Crystal & Space group & System & Theory & Remark & Result \\
\hline
Hf2NbTi2C5 & R3m & +1.5% biaxial strain in (0001), no Poisson relaxation & DFT-PBE & - & average DOS within approximately ±0.2 eV of the Fermi level 0.236 states/eV per atom; energy difference ΔE with respect to the unstrained lattice 9.501 meV per atom; average in-plane stress (tensile positive) 8.793 GPa \\
WSnS2Te2 & Imm2 & (100)-plane biaxial strain: -1% & DFT-PBEsol & - & average volume per atom 27.1 Å3/atom \\
W3AgS3 & P63/m & - & PET-MAD-S 1.6 (machine-learned potential) & - & lowest zone-center optical phonon frequency (negative if imaginary) 32.64 1/cm \\
cubic perovskite strontium cobaltite & Pm-3m & - & DFT-HSE06 & - & calculated bandgap energy 0.00 eV \\
KCuMoN2 & P-4m2 & - & WC & doubtful: it includes the strain energy of another functional's geometry & formation energy 0.01 eV per atom \\
Ti2SiGe & Pmmm & at 5 GPa & optB88-vdW & - & average volume per atom 15.0 Å3/atom \\
AuSbAsI & P3m1 & under 2 GPa pressure & DFT-PBE & - & a 3.994 Å; crystallographic density Dx 8.448 g/cm3; average distance from each atom to its closest neighbor 2.850 Å; average first-shell bond length around the I site 3.087 Å \\
CSnO4 & P21 & - & DFT-PBE & - & average volume per atom 11.9 Å3/atom \\